{"compound": "MgAl2B28", "space_group": "Cm", "method": "HSE", "computed band gap E_g [eV]": 1.0}
{"compound": "BaAg3F12", "space_group": "R-3c", "method": "HSE", "computed band gap E_g [eV]": 0.0}